Calculated properties

Formula	Symmetry	System	Functional	Remark	Result
bare Ga2O3(010) in its β phase	-	ordered monolayer of the sulfonic acid C18H38O3S (R-SO3H → RSO3* + H*, R = octadecyl, H* on a surface anion)	r2SCAN+rVV10 on rev-vdW-DF2 geometries	this kind of calculation missed its lab check	surface density that minimises the energy per adsorbed molecule (1.46, 2.91 and 4.37 compared) 1.46 molecules/nm²
COOH adsorbed on Ir(211) precovered with 1.6 (EtCp) per nm²	-	1.82 nm² cell	r2SCAN+rVV10//rev-vdW-DF2	the same calculation in rev-vdW-DF2 missed its lab check on clean surfaces	formation energy relative to H2O(g), CH4(g) and H2(g) 0.67 eV
aqueous deprotonation reaction [Ba(C3H3O4)(H2O)8]⁺ → [Ba(C3H2O4)(H2O)8] + H⁺	-	ligand, in any protonation state: malonate	ωB97M-V/C-PCM//B3LYP-D4 with no outer waters and a literature proton hydration energy	the same calculation in ωB97M-V/SMD missed its lab check	acid dissociation constant (pKa) at 25 °C 6.7
α-cristobalite SiO2(101) surface with 4.9 single silanol groups per nm²	-	Ir atom (in C6H8Ir; bonded to 4 C, and to O of the surface) of the adsorbed product of the step O-H* + Ir(MeCp)(chd) → O-Ir(chd)* + MeCpH (chd = 1,3-cyclohexadiene), adsorption density 0.61 nm⁻²	HSE06 ΔSCF on r2SCAN+rVV10 geometries	its lab check passed, but had no case like this; its calibration, in a metal, may not carry over; the product may have lower forms; less sure for a transition metal in a compound	BE(Ir 4f7/2) relative to E_vac of the surface prior to adsorption (single-line experimental calibration) 66.91 eV
α-Al2O3	R-3c	Mg on Al's site next to interstitial Cu, charge -1, spin 1/2, about C3 symmetry, nucleus: Cu with 2 Al at 2.12 to 2.35 Å and 6 O at 2.14 to 2.18 Å, part of the defect, 2.12 Å from the atom with the most spin	HSE06	transition-metal guests' couplings missed their lab check; this charge is never the stable one	smallest-magnitude principal value of the ⁶³Cu hyperfine tensor 2169 MHz; principal copper-63 hyperfine component of intermediate magnitude 2169 MHz; largest-magnitude principal ⁶³Cu HFCC 2407 MHz; core-polarization contribution to the isotropic hyperfine coupling constant of ⁶³Cu 7.20 MHz
Si–O bond cleavage in SiF3-OZr(OH)3 (zirconium silicate cluster model) by HF2⁻ in aqueous solution	-	associative pathway, 3 additional explicit waters, etchant concentration 1 mol/L	B3LYP-D4/C-PCM	this method missed its lab check; the metal has fewer neighbors than in many solids, so may react far more easily than its film; the metal may hold too few waters; forms with a further bridge, which can be much lower, were left out	increase in Gibbs energy at 25 °C across the pair of points setting the barrier in ωB97M-V 59.1 kJ/mol
reaction Co(EtCp)2* → Co(EtCp)* + (EtCp)* on Co/Si-terminated CoSi2(110)	-	-	r2SCAN+rVV10//rev-vdW-DF2	this method puts whole depositions too far uphill	surface reaction energy ΔE, each adsorbate in its own cell -1.85 eV
heavily doped GaP (F-43m) with 3.12% substitution of Ga by Zn ([Zn] = 7.7×10²⁰ cm⁻³)	-	without spin-orbit coupling, periodic arrangement of neutral dopant atoms, undoped bulk r2SCAN cell dimensions	r2SCAN	not checked against measurements	Fermi velocity relative to that of the undoped band, corrected for supercell zone folding 0.99; spectral weight of the unfolded band at the Fermi surface 94 %; Zn-projected weight of the band at E_F 2.7 %; projected weight of the undoped band on the atom to be replaced, at the Fermi surface 0.8 %
amorphous carbon-doped silicon oxide (SiCOH) with a methyl/Si molar ratio of unity (represented by Si22C22O33H66)	-	reaction Si-CH3 + CH3OH → Si-OCH3 + CH4 of one molecule with one Si-CH3 bond, in the reacted structure, from one site chosen for its low-lying saddle point, scissile bond 1.84 Å, target Si with a first shell of 3 O and 1 C, leaving C with 3 H and 1 Si at 111°, 111° and 112° to the scissile bond	r2SCAN+rVV10	the glass is a bond-switching model	Bader charge on Si at the site of attack 3.24 e; QTAIM charge of the molecule's O atom -1.39 e
N1 Zr1	Fm-3m, No. 225	S bound to the N vacancy	r2SCAN	not checked against measurements; the lowest interstitial has a host atom off its site, which may take a high barrier to reach; in the undisturbed crystal it would dissolve less, bind to vacancies much more strongly and perhaps move faster; the small cell strains the interstitial, raising its energy	log10 of the vacancy-to-host-atom ratio at which half of the sulfur is trapped at 100 °C -77.9; log10 of the vacancy-to-host-atom ratio at which half of the sulfur is trapped at 400 °C -42.7; log10 of the vacancy-to-host-atom ratio at which half of the sulfur is trapped at 800 °C -26.4
attack of H3PO4 in water that splits the In–N bond of [In(OH)3–NH2]⁻ (an anionic cluster modeling InN in an alkaline environment)	-	3 extra explicit H2O, [etchant] = 1 M, incoming ligand coordinates to the metal first	LC-ωPBE-D3(BJ)/SMD//B3LYP-D4	this method missed its lab check; the metal has fewer neighbors than in many solids, so may react far more easily than its film; the metal may hold too few waters; ωB97M-V's barriers on metals are below measured ones	ΔG‡ at 25 °C (maximum rise in G from the reactants or any prior on- or off-path minimum) 51.5 kJ/mol
bare monoclinic HfO2(-111)	-	band of the antisymmetric Hf-O stretch of O bonded to three Hf and Mo (one mode per cell) at the reacting site after the step MoCl5 → MoCl4* + Cl*, 1.3 nm² cell	rev-vdW-DF2	the product may have lower forms	bond length averaged over the stretching bonds 2.136 Å
Hf(CH3)2(NH3)Cp2 adsorbed on Hf/N-terminated HfN(100)	-	-	rev-vdW-DF2	this method missed its lab check; an adsorbate's ring lies on the surface, and has nearly left its metal	formation energy taking Hf(s), CH4(g), NH3(g) and H2(g) as the reference states 8.23 eV
germanium dangling bond with three oxygen neighbors close to the interface of nitrided GeO2 with Ge(001)	-	5.1 Å into the amorphous GeO2 from interface 1, total charge 0, reaction: Ge• + HCl → Ge-Cl + H	RPBE + transition-state theory with a kT/h prefactor	one path at one site in one model; the released atom ends up bonded, not free; not checked against measurements	common logarithm of the forward rate coefficient in s⁻¹, with zero-point correction, at 125 °C 2.4; common logarithm of the forward rate coefficient in s⁻¹, with zero-point correction, at 400 °C 6.9; log10 of the reverse-reaction rate per second with zero-point vibrational energy correction, 125 °C 1.0; log10 of the reverse-reaction rate per second with zero-point vibrational energy correction, 400 °C 6.1
low-density a-InGaZnO4 (ρ = 5.24 g/cm³)	-	O atom (bonded to 2 In and 2 Zn; 2.96 Å from the defect) at an O vacancy holding two H (charge 0; as two H on metals; the missing O was bonded to 1 In, 1 Ga and 1 Zn; nearest metals Ga at 1.7 Å, Zn at 2.0 Å, In at 2.6 Å, Zn at 3.0 Å and In at 3.6 Å)	LAK on r2SCAN geometries	such values missed their lab check; a learned potential made the glass; includes a lasting rearrangement of the glass	¹⁷O NMR quadrupolar coupling parameter C_Q 3.21 MHz
amorphous InGaO_x (In/Ga = 3/1)	-	O atom (bonded to 3 In; 3.92 Å from the defect) at interstitial H (charge +1; as a hydroxyl; nearest metals In at 2.5 Å, In at 2.7 Å, In at 2.9 Å, In at 3.2 Å and In at 3.3 Å)	HSE06 on r2SCAN geometries	such values missed their lab check; a learned potential made the glass	¹⁷O NMR quadrupolar coupling parameter C_Q 6.80 MHz
Co diffusion along the Σ5 (001) twist GB in fcc Cu	-	-	PBEsol	the same calculation in r2SCAN missed its lab check	migration energy of the Co–vacancy pair on Cu sites along [310] 0.32 eV; migration energy of the Co–vacancy pair on Cu sites along [-130] 0.32 eV; activation energy for migration of the Co interstitial or interstitialcy along [310] 0.27 eV; activation energy for migration of the Co interstitial or interstitialcy along [-130] 0.27 eV
clean Au(111) single-crystal surface	-	ordered monolayer of the phosphonic acid C12H11O3P (R-PO(OH)2 → RPO3H* + ½ H2, R = biphenyl-4-yl), molecular coverage 3.92 nm⁻², 2 per periodic cell	r2SCAN+rVV10 on rev-vdW-DF2 geometries	not checked against measurements; without the herringbone reconstruction	reaction energy per molecule relative to the uncoated surface and gas-phase molecules (negative = favorable) -1.18 eV; Φ_bare 5.30 eV
a-GeO2	-	one NH3 molecule	r2SCAN on r2SCAN+rVV10 geometries	not checked against measurements; a learned potential made the glass	dissolution energy at the most favourable site (referenced to the free gas, negative for binding, 5-cell median) -1.14 eV
monoclinic ZrO2	P21/c, No. 14	(Ta_Zr–V_Zr) defect complex, charge -3, atom: O with 1 Ta at 1.89 Å and 1 Zr at 2.00 Å, 1.9 Å from the defect	PBEsol ΔSCF on r2SCAN geometries	such values missed their lab check	ΔE_B(O 1s) relative to the same site in the perfect lattice -0.72 eV; O 1s core-level binding energy shift relative to the average over O sites in the perfect crystal -0.94 eV
substitutional beryllium on an palladium site in a-Pd80Si20	-	averaged over sites	r2SCAN	a learned potential made the glass	magnetic moment of the beryllium atom, m(Be) 0 μ_B; nearest-neighbor distance of Be 2.34 Å
Si-site vacancy close to the SiO2/Si0.75Ge0.25(001) interface with relaxed Si0.75Ge0.25	-	d_int = 7.9 Å in Si0.75Ge0.25 (interface #1), 1NN shell: 1 Ge, 3 Si	HISS	one site in one model; the defect moves or rebonds away from this site; the same calculation in HSE06 missed its lab check	effective correlation energy U for defect charge q = 0 0.30 eV; effective correlation energy U for defect charge q = -1 0.47 eV
SiH2Cl on dmap-precovered Ni/Si-terminated NiSi(111) (1.9 dmap/nm²)	-	1.54 nm² cell, dmap: 1-dimethylamino-2-propoxide	rev-vdW-DF2	the layer has a lower arrangement that the search missed	minimum adsorbate–surface Si–Ni distance 2.24 Å; length of the Si–H bond in the adsorbed state 1.51 Å; length of the Si–Cl bond in the adsorbed state 2.17 Å
Al1 N1	-	P_N center, charge +4, atom: N with 1 P at 1.76 Å and 3 Al at 1.87 to 1.98 Å, 1.8 Å from the defect	HSE06 ΔSCF on r2SCAN geometries	such values missed their lab check; metastable, as the same atoms form a lower defect; an unsure alignment	N 1s BE shift vs. pristine crystal 3.19 eV